Simulation summary

Calculations on K2ZnO2 (Ibam) with a photodiode's simulation (drift-diffusion, with HSE06's gap and AMSET on r2SCAN's bands) yield a quantum efficiency under 248 nm illumination of 100 %.